r²SCAN predicts that Nb2PdS4 (space group P-1) has a cell volume per atom of 17.7 A^3/atom.

PBEsol predicts that Zr3Au2Zn4 (space group C2/m) has a cell volume per atom of 16.9 A^3/atom.